4H-SiC (P63mc) with Be on 6.25% of the Si sites (3.0×10²¹ cm⁻³), periodic array of neutral dopants, site beside 4 C (hexagonal), at the undoped r2SCAN lattice, site symmetry 3m, no spin-orbit coupling
functional: TASK on r²SCAN geometries
remark: not checked against measurements; another form is close in energy, and other methods may prefer it; its carriers are neither clearly free nor bound; the valence band edge is ill-defined
doping-induced shift of the lowest level of the split valence band edge (minority spin): -0.250 eV
lowest Ev sublevel spectral weight (minority spin): 48 %
doping-induced shift of the second-lowest level of the split valence band edge (minority spin): 0.704 eV
spectral weight of the second-lowest-energy component of the split valence band maximum in the minority-spin channel: 49 %

interstitial O near the SiO2/4H-SiC interfaces on both polar faces, 2.0 Å into the amorphous SiO2 from interface 2, the C face, (000-1), of 4H-SiC against SiO2, bonded to 1 O + 1 Si at charge 0, bonded to 2 Si at charge -2
functional: DFT (r2SCAN)
remark: one site in one model; its rebonding leaves an atom further out short of a bond; its depth differs with its charge; the same calculation in HSE06 missed its lab check
Fermi level above the 4H-SiC VBM at which charge states 0 and -1 have equal formation energy: 0.50 eV